First-principles data

With DFT-PBEsol, we obtain for CdAsP (space group C2) a density of states within about 0.2 eV of the Fermi level of 0.313 states/eV per atom.
Calculations on HfTa2C (space group Cmmm, no. 65) (+2% uniaxial strain along [100]) with SG4 yield a density of states within about 0.2 eV of the Fermi level of 0.502 states/eV per atom, a mean Fermi velocity of 4.209 10⁵ m/s, an energy relative to the unstrained cell of 6.160 meV/atom and a uniaxial stress, positive in tension of 6.216 GPa.
With DFT (LDA), we obtain for TiFe4In (space group F-43m, no. 216) (+2.4% biaxial strain in the (111) plane, other dimensions held) (remark: doubtful) a density of states within about 0.2 eV of the Fermi level of 0.763 states/eV per atom, a spin polarisation near the Fermi level of -1.35 %, a largest spin moment on one atom of 1.674 μB, a magnetocrystalline anisotropy (positive for an easy axis) of 0.000 meV/atom, a magnetocrystalline anisotropy per volume (positive for an easy axis) of -0.004 MJ/m³ and an orbital moment of the most magnetic element of 0.045 μB.
With rSCAN, we obtain for Pt8Ag (space group I4/mmm, no. 139) a density of states within about 0.2 eV of the Fermi level of 1.116 states/eV per atom.
Calculations on SrAg4Zn (space group P-6m2, no. 187) with r²SCAN+SOC (remark: doubtful) yield a density of states within about 0.2 eV of the Fermi level of 0.424 states/eV per atom.
Calculations on Ba2Ag2Zn4GaPb (space group C2) with WC yield a density of states within about 0.2 eV of the Fermi level of 0.470 states/eV per atom.
With DFT (r2SCAN), we obtain for Mo2SnC (space group R3m, no. 160) a density of states within about 0.2 eV of the Fermi level of 0.674 states/eV per atom and a mean Fermi velocity of 4.125 10⁵ m/s.
With hybrid DFT (HSE06), we obtain for MnP-type molybdenum monoarsenide (+1% biaxial strain in the (001) plane) a density of states within about 0.2 eV of the Fermi level of 0.362 states/eV per atom, an energy relative to the unstrained cell of 2.818 meV/atom and a mean in-plane stress, positive in tension of 2.708 GPa.
With LDA (VWN), we obtain for MgSc2Ir (space group P4/mmm, no. 123) (+1% biaxial strain in the (110) plane) a density of states within about 0.2 eV of the Fermi level of 0.652 states/eV per atom and a mean Fermi velocity of 3.788 10⁵ m/s.
Calculations on MnNi5Ga4 (space group P4/mmm, no. 123) (at 10 GPa) with PBEsol+SOC yield a density of states within about 0.2 eV of the Fermi level of 0.514 states/eV per atom, a largest spin moment on one atom of 3.373 μB and a largest orbital moment on one atom, in size of 0.020 μB.
Calculations on TiPtSe2Te2 (space group P-3m1, no. 164) with r²SCAN+rVV10 yield a density of states within about 0.2 eV of the Fermi level of 0.263 states/eV per atom.
With DFT-PBEsol, we obtain for Bi5As4Te (space group Immm, no. 71) a density of states within about 0.2 eV of the Fermi level of 0.351 states/eV per atom.